Computed values

With PBEsol, we obtain for a neutral Al vacancy in La2Rh4AlGe3 (P-4m2) (40-atom cell) a near-Fermi-level density of states (DOS, window half-width ≈ 0.4 eV) of 0.627 states/eV per atom.
With PBEsol, we obtain for S substituting for Se in SnHgCu2Se2Te2 (C2) (1/8 substitution) a near-Fermi-level density of states (DOS, window half-width ≈ 0.4 eV) of 0.157 states/eV per atom.
Calculations on Ga substituting for Si (9-fold site) in Pd6LaSi4 (P-6m2) (1/12 substitution) with BEEF-vdW yield a near-Fermi-level density of states (DOS, window half-width ≈ 0.4 eV) of 0.442 states/eV per atom.
Calculations on a neutral Sc-on-Ga antisite in Sc3RhGa2 (P4/mmm) (24-atom cell) with HISS yield a near-Fermi-level density of states (DOS, window half-width ≈ 0.4 eV) of 0.516 states/eV per atom.
With PBEsol, we obtain for Cu substituting for Ag in Heusler InAg2Sc (1/16 substitution) a near-Fermi-level density of states (DOS, window half-width ≈ 0.4 eV) of 0.388 states/eV per atom.
With AM05, we obtain for RuNiBaGe2 (I-4m2) a near-Fermi-level density of states (DOS, window half-width ≈ 0.4 eV) of 0.401 states/eV per atom.
Calculations on Ta substituting for Ca in La2MgCa (P4/mmm) (1/8 substitution) with PBEsol yield a near-Fermi-level density of states (DOS, window half-width ≈ 0.4 eV) of 1.255 states/eV per atom.
With PBEsol, we obtain for a neutral Zn-on-In antisite (site 1 of 3) in MgLa2Zn3In4 (P-4m2) (30-atom cell) a near-Fermi-level density of states (DOS, window half-width ≈ 0.4 eV) of 0.376 states/eV per atom.